r²SCAN run on RhSi2U [Pnma] finished: r²SCAN adhesion energy per unit area on magnesium (0001) = 1.40 J m-2
r²SCAN run on ZnTe [F-43m] finished: r²SCAN adhesion energy per unit area on magnesium (0001) = 0.46 J m-2, interfacial energy with Mg(0001) (r2SCAN) = 0.47 J m-2, ratio of work of adhesion to work of cohesion for the interface with Mg(0001) (DFT-r2SCAN) = 0.379
r²SCAN run on GaLiMg2 [Fm-3m] finished: r²SCAN adhesion energy per unit area on magnesium (0001) = 1.08 J m-2, interfacial energy with Mg(0001) (r2SCAN) = 0.21 J m-2, ratio of work of adhesion to work of cohesion for the interface with Mg(0001) (DFT-r2SCAN) = 0.886
r²SCAN run on FeSc2Si2 [C2/m] finished: r²SCAN adhesion energy per unit area on magnesium (0001) = 1.23 J m-2, interfacial energy with Mg(0001) (r2SCAN) = 0.66 J m-2, ratio of work of adhesion to work of cohesion for the interface with Mg(0001) (DFT-r2SCAN) = 1.007
r²SCAN run on CuOZr6 [P-1] finished: r²SCAN adhesion energy per unit area on magnesium (0001) = 1.96 J m-2, interfacial energy with Mg(0001) (r2SCAN) = 0.26 J m-2, ratio of work of adhesion to work of cohesion for the interface with Mg(0001) (DFT-r2SCAN) = 1.606
r²SCAN run on NiSi2 [Fm-3m] finished: r²SCAN adhesion energy per unit area on magnesium (0001) = 1.61 J m-2
r²SCAN run on CoLa8 [Fm-3m] finished: r²SCAN adhesion energy per unit area on magnesium (0001) = 1.27 J m-2
r²SCAN run on CTaV2 [C2221], partner: Mg(0001) finished: r²SCAN adhesion energy per unit area on magnesium (0001) = 2.12 J m-2, ratio of work of adhesion to work of cohesion for the interface with Mg(0001) (DFT-r2SCAN) = 1.74, interfacial energy with Mg(0001) (r2SCAN) = 1.70 J m-2
r²SCAN run on Al5HfPd2 [I4/mmm] finished: r²SCAN adhesion energy per unit area on magnesium (0001) = 1.72 J m-2, interfacial energy with Mg(0001) (r2SCAN) = 0.40 J m-2, ratio of work of adhesion to work of cohesion for the interface with Mg(0001) (DFT-r2SCAN) = 1.411
r²SCAN run on Al2Co3Fe [P-3m1], partner: Mg(0001) finished: r²SCAN adhesion energy per unit area on magnesium (0001) = 2.10 J m-2, ratio of work of adhesion to work of cohesion for the interface with Mg(0001) (DFT-r2SCAN) = 1.717, interfacial energy with Mg(0001) (r2SCAN) = 0.90 J m-2
r²SCAN run on NTiZr3 [P21/m], partner: Mg(0001) finished: r²SCAN adhesion energy per unit area on magnesium (0001) = 2.72 J m-2, ratio of work of adhesion to work of cohesion for the interface with Mg(0001) (DFT-r2SCAN) = 2.228
r²SCAN run on Ga4La3Mg7 [C2/m] finished: r²SCAN adhesion energy per unit area on magnesium (0001) = 1.20 J m-2, ratio of work of adhesion to work of cohesion for the interface with Mg(0001) (DFT-r2SCAN) = 0.981
r²SCAN run on W2CuAl5 [P4/mmm] finished: r²SCAN adhesion energy per unit area on magnesium (0001) = 1.88 J m-2, interfacial energy with Mg(0001) (r2SCAN) = 0.72 J m-2, ratio of work of adhesion to work of cohesion for the interface with Mg(0001) (DFT-r2SCAN) = 1.542